First-principles data

A C vacancy (2.0 Å into the electrode from the electrode's outer plane; nearest its centre are Ti at 2.0 Å, Ti at 2.0 Å and Ti at 2.0 Å) in a stack of a-HfO2 between two Ti3AlC(001) contacts was studied in PBEsol on r2SCAN geometries (remark: atoms' shifts narrowly missed their lab check; one small model of the interface; the stack's own moments are left out), where its defect-induced initial-state C 1s binding-energy shift averaged over 2 atoms 4.1 Å from the defect center equals 0.03 eV and its defect-induced O 1s BE shift in the initial-state approximation (one atom, 4.1 Å from the defect center) equals 0.03 eV. A Si dangling bond (backed by three C) with P in place of the Si (charge +1; spin moment 1 μB; 0.8 Å into the 4H-SiC from the interface at the Si face (0001) of 4H-SiC; nearest its centre are P at 0.0 Å, C at 1.8 Å and C at 1.8 Å) in a stack of SiO2 on the polar faces of 4H-SiC (model 3) was studied in PBEsol on HSE06 geometries (remark: atoms' shifts narrowly missed their lab check; one small model of the interface), where its defect-induced initial-state C 1s binding-energy shift averaged over 3 atoms 1.8 Å from the defect center equals 1.40 eV, its defect-induced initial-state Si 2p binding-energy shift averaged over 4 atoms 3.0 Å from the defect center equals 0.59 eV, its defect-induced initial-state Si 2p binding-energy shift averaged over 3 atoms 3.1 Å from the defect center equals 0.59 eV, its defect-induced Si 2p BE shift in the initial-state approximation (one atom, 3.2 Å from the defect center) equals 0.61 eV, its defect-induced O 1s BE shift in the initial-state approximation (one atom, 3.3 Å from the defect center) equals 0.48 eV and its defect-induced Si 2p BE shift in the initial-state approximation (one atom, 3.3 Å from the defect center) equals 0.62 eV.